compound, symmetry, case, functional, remark, result
AlNiCe, "P6̄2m, No. 189", -, SG4, "doubtful: the average over energy may be far from the value at the Fermi level itself, and can even change the other way", N(E) within ~0.2 eV of EF 1.178 states/eV per atom
Al₃Rh₂W, "P4/mmm, No. 123", -, LAK, -, N(E) within ~0.2 eV of EF 0.485 states/eV per atom
FeMgF₆, "R3̄, No. 148", -, BLYP, "doubtful: the average over energy may be far from the value at the Fermi level itself, and can even change the other way", N(E) within ~0.2 eV of EF 1.356 states/eV per atom
Mo3Ru3AgAl, Pmm2, -, r2SCAN meta-GGA, -, N(E) within ~0.2 eV of EF 0.906 states/eV per atom
body-centered cubic P, -, -, vdW-DF3-opt2, -, N(E) within ~0.2 eV of EF 0.482 states/eV per atom; average Fermi velocity 15.62 10⁵ m/s; energy per atom referenced to the R3̄m structure 615.3 meV per atom
CaCu2Al, R-3m, -, OFR2, -, N(E) within ~0.2 eV of EF 0.431 states/eV per atom; average Fermi velocity 7.430 10⁵ m/s
HfZrCuNiSn4, Pmm2, on the lattice of HfZrCuAgSn4, GGA-PBEsol, -, N(E) within ~0.2 eV of EF 0.617 states/eV per atom
PdY, "Cmcm, No. 63", -, LDA (VWN), -, N(E) within ~0.2 eV of EF 0.663 states/eV per atom; average Fermi velocity 4.847 10⁵ m/s
Co₇Rh, "Fm3̄m, No. 225", -, GGA-PBEsol, doubtful, N(E) within ~0.2 eV of EF 1.169 states/eV per atom
Ti₂NiGe₂, "C2/m, No. 12", -, vdW-DF3-opt2, -, N(E) within ~0.2 eV of EF 0.690 states/eV per atom
Ta2WGe2, P4/mbm, "+3% biaxial strain in the (001) plane, other dimensions held", WC, -, N(E) within ~0.2 eV of EF 0.604 states/eV per atom
ordered In₀.₅Ga₀.₅P₀.₅Sb₀.₅, "Pmmm, No. 47", at the lattice parameters of InGaAsSb, HSE06 hybrid DFT, -, N(E) within ~0.2 eV of EF 0.405 states/eV per atom; average Fermi velocity 8.409 10⁵ m/s
CuRu₂Ti₃, "P4/mmm, No. 123", -, vdW-DF, -, N(E) within ~0.2 eV of EF 0.732 states/eV per atom
NbTaN, "P4/nmm, No. 129", -, LAK, -, N(E) within ~0.2 eV of EF 0.539 states/eV per atom
face-centered cubic Rh, -, -, LDA (VWN), -, N(E) within ~0.2 eV of EF 1.324 states/eV per atom; average Fermi velocity 6.077 10⁵ m/s
GaAg₇, "Fmmm, No. 69", -, GGA-PBEsol, -, N(E) within ~0.2 eV of EF 0.279 states/eV per atom; G_VRH 24.58 GPa; aggregate Young's modulus Y (VRH) 68.89 GPa; Voigt-Reuss-Hill Poisson ratio ν_VRH 0.401; longitudinal wave velocity of the polycrystalline aggregate 3.792 km/s; polycrystalline shear wave velocity 1.540 km/s
Ca₂PbNP, "P4/mmm, No. 123", -, r2SCAN meta-GGA, -, N(E) within ~0.2 eV of EF 0.224 states/eV per atom
PbSnW₆, "Pm3̄, No. 200", -, r2SCAN meta-GGA, -, N(E) within ~0.2 eV of EF 0.511 states/eV per atom
Cr₃HfC₂N₂, "C2/m, No. 12", -, HSE06 hybrid DFT, -, N(E) within ~0.2 eV of EF 0.183 states/eV per atom
Pd₃CaGe, "Imma, No. 74", -, GGA-PBEsol, -, N(E) within ~0.2 eV of EF 0.464 states/eV per atom; G_VRH 32.90 GPa; aggregate Young's modulus Y (VRH) 88.90 GPa; Voigt-Reuss-Hill Poisson ratio ν_VRH 0.351; longitudinal wave velocity of the polycrystalline aggregate 4.217 km/s; polycrystalline shear wave velocity 2.020 km/s
ordered Sr₀.₅Ca₁.₅Ge₃, "Pm, No. 6", -, r2SCAN+SOC, -, N(E) within ~0.2 eV of EF 0.185 states/eV per atom
Ti6RuRh, I4/mmm, -, r2SCAN meta-GGA, -, N(E) within ~0.2 eV of EF 1.171 states/eV per atom; G_VRH 69.67 GPa; aggregate Young's modulus Y (VRH) 181.2 GPa; C11 232.9 GPa; C12 133.9 GPa; C13 108.2 GPa
Y4AlAs5, I4/m, -, GGA-PBEsol, -, N(E) within ~0.2 eV of EF 0.137 states/eV per atom
MoPt5, P-62m, -, r2SCAN-L, -, N(E) within ~0.2 eV of EF 1.214 states/eV per atom
MoRu₂TiN₄, "P3̄m1, No. 164", at 9 GPa, r2SCAN meta-GGA, -, N(E) within ~0.2 eV of EF 0.769 states/eV per atom
V₂Se₃, "R3̄c, No. 167", -, AM05, -, N(E) within ~0.2 eV of EF 0.858 states/eV per atom
AlCu₂Ti₃, "P4/mmm, No. 123", -, GGA-PBEsol, -, N(E) within ~0.2 eV of EF 1.012 states/eV per atom; G_VRH 55.12 GPa; aggregate Young's modulus Y (VRH) 145.4 GPa; C11 166.7 GPa; C12 107.5 GPa; C13 118.0 GPa
2H-NbSe₂, "P6₃/mmc, No. 194", [11̄00] axis strained uniaxially by +3%, DFT-LDA, -, N(E) within ~0.2 eV of EF 0.976 states/eV per atom
Hf2CAs, P63/mmc, +2% biaxial strain in the (0001) plane, HSE06 hybrid DFT, -, N(E) within ~0.2 eV of EF 0.353 states/eV per atom; E_strained − E_unstrained 11.54 meV per atom; mean biaxial stress (tension positive) 5.783 GPa
Co₂MgCa₂, "Immm, No. 71", -, BEEF-vdW, -, N(E) within ~0.2 eV of EF 0.879 states/eV per atom; spin polarization around the Fermi energy -45.69 %; maximum spin magnetic moment on a single atom 1.090 μ_B
AlV₂O₆, "C2/m, No. 12", at the lattice parameters of V₂InO₆, GGA-PBEsol, -, N(E) within ~0.2 eV of EF 0.365 states/eV per atom; spin polarization around the Fermi energy 96.59 %; maximum spin magnetic moment on a single atom 0.509 μ_B
Fe₂RuCr, "P4/mmm, No. 123", -, DFT-LDA, doubtful, N(E) within ~0.2 eV of EF 1.232 states/eV per atom; average Fermi velocity 3.398 10⁵ m/s; spin polarization around the Fermi energy -29.65 %; maximum spin magnetic moment on a single atom 1.022 μ_B